{"compound": "dissociative electron capture by gaseous OsO3 to give OsO2⁻ and atomic oxygen", "method": "B2GP-PLYP-D3(BJ)//ωB97X-D3(BJ)", "remark": "not checked against measurements", "0 K thermochemical threshold energy [eV]": 3.58}
{"compound": "gas-phase dissociative electron attachment e⁻ + SnMe2I → SnMe2⁻ + I", "method": "PBE0-D3(BJ)//ωB97X-D3(BJ)", "remark": "not checked against measurements", "0 K thermochemical threshold energy [eV]": 1.19}
{"compound": "dissociation of an isolated MgBr(NH2) molecule into Mg(NH2) and Br⁻ upon capture of a free electron", "method": "r²SCAN-D4//ωB97X-D3(BJ)", "remark": "not checked against measurements", "0 K thermochemical threshold energy [eV]": 0.88}
{"compound": "reaction SiClBr3(g) + e⁻ → SiBr3⁺(g) + Cl(g) + 2e⁻", "method": "CCSD(T)//ωB97X-D3(BJ)", "remark": "not checked against measurements", "0 K thermochemical threshold energy [eV]": 12.08}
{"compound": "ionizing electron–FeI(CO) collision producing FeI + CO⁺ + 2e in the gas phase", "method": "B2GP-PLYP-D3(BJ)//ωB97X-D3(BJ)", "remark": "not checked against measurements; a ground state's spin is unsure", "0 K thermochemical threshold energy [eV]": 16.00}
{"compound": "OH⁻ + IrO2(OH) fragmentation channel in DEA to gaseous IrO2(OH)2", "method": "ωB97M-V//ωB97X-D3(BJ)", "remark": "not checked against measurements", "0 K thermochemical threshold energy [eV]": -0.10}
{"compound": "dissociative electron capture by gaseous AlCl(SH) to give Al(SH)⁻ and atomic chlorine", "method": "CCSD(T)//ωB97X-D3(BJ)", "remark": "not checked against measurements", "0 K thermochemical threshold energy [eV]": 2.94}
{"compound": "gas-phase dissociative ionization e⁻ + Ir(acac) → Ir⁺ + acac + 2 e⁻", "system": "acac: acetylacetonato", "method": "PBE0-D3(BJ)//ωB97X-D3(BJ)", "remark": "not checked against measurements; includes a large, rough spin-orbit shift; a ground state's spin is unsure", "0 K thermochemical threshold energy [eV]": 12.00}
{"compound": "reaction VOF(g) + e⁻ → VF⁺(g) + O(g) + 2e⁻", "method": "r²SCAN-D4//ωB97X-D3(BJ)", "remark": "not checked against measurements", "0 K thermochemical threshold energy [eV]": 14.06}
{"compound": "dissociation of an isolated MoF(NH2) molecule into Mo(NH2) and F⁻ upon capture of a free electron", "method": "CCSD(T)//ωB97X-D3(BJ)", "remark": "not checked against measurements; a structure keeps a stray imaginary mode", "0 K thermochemical threshold energy [eV]": 2.28}
{"compound": "gas-phase dissociative ionization e⁻ + BMe2(OAc) → BMe2 + OAc⁺ (rearranged) + 2 e⁻", "method": "ωB97M-V//ωB97X-D3(BJ)", "remark": "not checked against measurements", "0 K thermochemical threshold energy [eV]": 13.44}
{"compound": "gas-phase ion-pair formation e⁻ + Ni(MeCp) → Ni⁺ + MeCp⁻ + e⁻", "method": "PBE0-D3(BJ)//ωB97X-D3(BJ)", "remark": "not checked against measurements", "0 K thermochemical threshold energy [eV]": 8.83}
{"compound": "gas-phase ion-pair dissociation e⁻ + CHFCl → CFCl⁺ + H⁻ + e⁻", "method": "ωB97M-V//ωB97X-D3(BJ)", "remark": "not checked against measurements", "0 K thermochemical threshold energy [eV]": 12.52}
{"compound": "the gas-phase dissociative electron attachment e⁻ + C3F3 → CF2C⁻ + CF", "system": "parent molecule: trifluoropropargyl radical", "method": "r²SCAN-D4//ωB97X-D3(BJ)", "remark": "not checked against measurements", "0 K thermochemical threshold energy [eV]": 3.29}
{"compound": "the gas-phase dissociative ionization e⁻ + AsMe2(NHMe) → AsMe2 + NHMe⁺ (rearranged) + 2 e⁻", "method": "ωB97M-V//ωB97X-D3(BJ)", "remark": "not checked against measurements", "0 K thermochemical threshold energy [eV]": 8.59}
{"compound": "electron-induced ion-pair dissociation of gaseous B2Br4 into BBr2⁺ and BBr2⁻", "system": "parent molecule: diboron tetrabromide", "method": "ωB97M-V//ωB97X-D3(BJ)", "remark": "not checked against measurements", "0 K thermochemical threshold energy [eV]": 9.76}
{"compound": "the gas-phase dissociative electron attachment e⁻ + TiCl3(acac) → TiCl3⁻ + acac", "system": "acac: acetylacetonato", "method": "r²SCAN-D4//ωB97X-D3(BJ)", "remark": "not checked against measurements", "0 K thermochemical threshold energy [eV]": 2.24}
{"compound": "fragmentation of an isolated W(NH2)2 molecule into W(NH2)⁻ and NH2 upon electron attachment", "method": "B2GP-PLYP-D3(BJ)//ωB97X-D3(BJ)", "remark": "not checked against measurements; a ground state's spin is unsure", "0 K thermochemical threshold energy [eV]": 3.51}
{"compound": "gas-phase dissociative ionization e⁻ + Mo(NtBu)2(NH2) → Mo(NtBu)2⁺ + NH2 + 2 e⁻", "method": "r²SCAN-D4//ωB97X-D3(BJ)", "remark": "not checked against measurements", "0 K thermochemical threshold energy [eV]": 10.08}
{"compound": "dissociative electron capture by gaseous TiCl4(PH3) to give TiCl3(PH3)⁻ and atomic chlorine", "method": "r²SCAN-D4//ωB97X-D3(BJ)", "remark": "not checked against measurements", "0 K thermochemical threshold energy [eV]": 1.82}
{"compound": "gas-phase dissociative electron attachment e⁻ + c-C4F7 → C4F6 (SMILES FC1(F)[C]C(F)(F)C1(F)F) + F⁻", "system": "parent molecule: heptafluorocyclobutyl radical", "method": "B2GP-PLYP-D3(BJ)//ωB97X-D3(BJ)", "remark": "not checked against measurements", "0 K thermochemical threshold energy [eV]": 1.84}
{"compound": "the gas-phase dissociative electron attachment e⁻ + Si(OH)4 → Si(OH)3⁻ + OH", "method": "CCSD(T)//ωB97X-D3(BJ)", "remark": "not checked against measurements", "0 K thermochemical threshold energy [eV]": 4.57}
{"compound": "dissociation of an isolated TeCl(NH2) molecule into Te(NH2) and Cl⁻ upon capture of a free electron", "method": "B2GP-PLYP-D3(BJ)//ωB97X-D3(BJ)", "remark": "not checked against measurements", "0 K thermochemical threshold energy [eV]": -0.81}
{"compound": "the gas-phase dissociative ionization e⁻ + SMe → H2CS⁺ + H + 2 e⁻", "system": "parent molecule: methanethiyl radical", "method": "B2GP-PLYP-D3(BJ)//ωB97X-D3(BJ)", "remark": "not checked against measurements", "0 K thermochemical threshold energy [eV]": 11.45}